Simulation summary

Compound, Space group, System, Method, Remark, Result
bare W(110), -, "dicarbonyl(methylcyclopentadienyl)(nitrosyl)molybdenum adsorbed on a full inhibitor layer of acetylacetone (enol) (bound by Hacac → C5H7O2* + ½ H2; 2.7 per nm²), 1.48 nm² cell, gas at 10 Pa", transition-state theory on r2SCAN+rVV10, not checked against measurements; with estimated vibrations, "common logarithm of the fraction of sites occupied by the intact molecule at equilibrium at 250 °C, disregarding reactions -8.8"
monoclinic zirconium oxide, P21/c, "interstitial carbon atom, charge +1, spin 1/2, about C1 symmetry, nucleus: O with 1 C at 1.40 Å and 3 Zr at 2.19 to 2.41 Å, 1.4 Å from the atom with the most spin", HSE06 hybrid DFT, this charge is never the stable one, "isotropic ¹⁷O hyperfine constant A_iso -16.9 MHz; axial component of the ¹⁷O hyperfine tensor, (A∥ − A_iso)/2 -15.5 MHz; ¹⁷O quadrupole coupling constant -6.89 MHz; quadrupolar asymmetry parameter η_Q 0.59; net unpaired spin inside the atomic Voronoi polyhedron 0.093 electrons; s-projected spin magnetization within the atom's PAW sphere 0.002 electrons"
substitutional Cl on Si sites at the (011) twin boundary of C54-TiSi2, -, "area per solute 1.13 nm², axis convention a < b < c", DFT (PBEsol), not checked against measurements, "segregation energy at the most stable site, relative to a substitutional site in bulk TiSi2 (negative = favorable segregation) -0.04 eV"
rock salt AlN with Sc on 20.8% of the cation sites, -, "stress-free, one quasi-random Al38Sc10N48 cell", r2SCAN meta-GGA, the same calculation in r2SCAN+rVV10 missed its lab check, energy relative to the wurtzite phase 224.7 meV per formula unit
α-AlF3, R-3c, interstitial H, HSE06 hybrid DFT, -, "shortest H–F separation, defect charge +1 1.12 angstrom; shortest H–Al separation, defect charge -1 1.70 angstrom"
Ta(NH2)Cl* dissociation into TaCl* + NH2* on the nitrogen-terminated (10-11) surface of ε-TaN, -, -, optB88-vdW//rev-vdW-DF2, this method puts whole depositions too far uphill, reaction energy with each species adsorbed separately -0.09 eV
antipolar orthorhombic (Pbca) Hf0.5Zr0.5O2 doped with 6.25 cat.% Ti, -, "fully relaxed Hf15Zr15Ti2O64 supercell, one special quasi-random structure", HSE06 on r2SCAN+rVV10 geometries, not checked against measurements, ΔE relative to the polar Pca2_1 phase -6.0 meV per formula unit
P21/c Hf0.5Zr0.5O2 with 12.5% of the cations replaced by Sc and 12.5% by Ta, -, "fully relaxed Hf12Zr12Sc4Ta4O64 supercell, one special quasi-random structure", r2SCAN meta-GGA, not checked against measurements, smallest pseudocubic lattice constant 5.105 angstrom; length of the middle pseudocubic axis 5.176 angstrom; longest pseudocubic lattice constant 5.286 angstrom